When orthorhombic NdNi₄Sn [Cmmm] is calculated with DFT-r2SCAN, the density of states within about 0.2 eV of the Fermi level is 0.818 states/eV per atom, the spin polarisation near the Fermi level is 15.96 % and the largest spin moment on one atom is 2.797 μB.
When Y<sub>2</sub>As [P4/nmm, no. 129] is calculated with DFT (LDA), the density of states within about 0.2 eV of the Fermi level is 0.747 states/eV per atom.
We ran r2SCAN+SOC on Ga<sub>3</sub>AlPBi<sub>3</sub> [Pmm2, no. 25] and found that its density of states within about 0.2 eV of the Fermi level is 0.069 states/eV per atom.
We ran optB88-vdW on NiRuCu3 [Imm2] (+3.38% shear strain between [010] and [100]) and found that its density of states within about 0.2 eV of the Fermi level is 0.896 states/eV per atom.
We ran DFT-HSE06 on LaNiO3 [R-3c] (+1.2% uniaxial strain along [1-100]) and found that its density of states within about 0.2 eV of the Fermi level is 0.205 states/eV per atom, its energy relative to the unstrained cell is -1.073 meV/atom and its uniaxial stress, positive in tension is 0.508 GPa.
We ran GFN1-xTB (tight binding) on GeSiC<sub>3</sub> [Imm2, no. 44] and found that its density of states within about 0.2 eV of the Fermi level is 0.066 states/eV per atom.
We ran OFR2 on Hg2PbBi5 [Cm] and found that its density of states within about 0.2 eV of the Fermi level is 0.490 states/eV per atom.
When Cu<sub>4</sub>AgSn [C2/m, no. 12] is calculated with DFT-r2SCAN, the density of states within about 0.2 eV of the Fermi level is 0.271 states/eV per atom.